At the HSE06 level, ordered Al₀.₅Ga₀.₅N (P4/mmm) shows a calculated E_gap of 2.55 eV. At the HSE06 level, Au3Ag (Pmm2) (at 4.5 GPa) shows a calculated E_gap of 0.00 eV. At the HSE06 level, KBaYWO₆ (F4̄3m) shows a calculated E_gap of 3.95 eV. According to PBEsol, Ba3Sr (I4/mmm) has a calculated E_gap of 0.00 eV. According to HSE06, Ta₄W (R3̄m) (under uniaxial strain of -4.5% in the [112̄0] direction, other dimensions fixed) has a calculated E_gap of 0.00 eV. At the HSE06 level, Sc₂AuIn (P4/mmm) (at 1 gigapascals) shows a calculated E_gap of 0.00 eV. At the HLE17 level, F (R3̄m) (at 1 gigapascals) (remark: doubtful: the result may owe much to the strain of another method's geometry) shows a calculated E_gap of 3.72 eV. At the HSE06 level, Zn3SeTeS (Cc) shows a calculated E_gap of 2.23 eV. At the r2SCAN level, ordered Cd₀.₂₅Zn₀.₇₅Se₀.₇₅Te₀.₂₅ (Cm) shows a calculated E_gap of 0.85 eV. At the PBEsol level, PtCu₂ (C2/m) shows a calculated E_gap of 0.00 eV. According to HISS, La₂TiNbGe₂ (P4̄m2) (cell parameters taken from Y₂TiNbGe₂) has a calculated E_gap of 0.00 eV. At the HSE06 level, TaAs₂ (C2/m) shows a calculated E_gap of 0.00 eV. According to LDA (VWN), TaCu2Al (Cmmm) has a calculated E_gap of 0.00 eV. According to TPSSh, Al₃PAsSb (Cm) (+4.5% shear deformation between [010] and [001]) has a calculated E_gap of 1.12 eV. At the r2SCAN level, ordered Hf₁.₅Ti₀.₅Rh (P4mm) (biaxially strained by -2.25% in the (001) plane, cell otherwise fixed) shows a calculated E_gap of 0.00 eV. According to B3PW91, ordered Mg₀.₅Cd₀.₅SnO₃ (R3) has a calculated E_gap of 3.42 eV. At the HSEsol level, CsK₂ScP₂O₈ (P3̄m1) (+2.4% [112̄0] uniaxial strain) shows a calculated E_gap of 6.04 eV. At the HSE06 level, Na₂Fe₂OSe₂ (I4/mmm) (remark: doubtful) shows a calculated E_gap of 1.67 eV. According to LDA, ZrVMo (Imma) has a calculated E_gap of 0.00 eV. According to evGW0@r²SCAN, ullmannite-type IrSbSe (P213) has a calculated E_gap of 1.46 eV. According to HSE12s+SOC, La₆Cu₃Ni (Amm2) (-0.5% [010] uniaxial strain) has a calculated E_gap of 0.00 eV. According to MS2, TiRuNiAl (F4̄3m) has a calculated E_gap of 0.00 eV. At the HISS level, ICl3 (P-1) (at 4 GPa) shows a calculated E_gap of 3.09 eV. According to LDA+U, CuFe₂IO₆ (R3) has a calculated E_gap of 1.71 eV. At the r2SCAN level, ZnAl₂O₄ spinel (-0.75% [110] uniaxial strain) shows a calculated E_gap of 4.76 eV. At the HSE06 level, Sr₂Si₃Al (P6̄m2) shows a calculated E_gap of 0.00 eV. According to HSE06, Ti₂ZnAl₃ (P6₃/mmc) has a calculated E_gap of 0.00 eV. According to HSE06, Sr₂H₂BrI (P4mm) has a calculated E_gap of 4.52 eV. At the OFR2 level, Co2NiSi3P6 (C2) shows a calculated E_gap of 0.00 eV. At the PBEsol level, Ir₂RhAl₃ (Cmmm) (biaxially strained by +2% in the (001) plane, cell otherwise fixed) shows a calculated E_gap of 0.00 eV. At the mBJ level, CaMgBiH (P4/nmm) shows a calculated E_gap of 0.73 eV. At the PBEsol level, ordered Ge₀.₅Si₀.₅C (R3m) (-1% [0001] uniaxial strain) shows a calculated E_gap of 0.31 eV.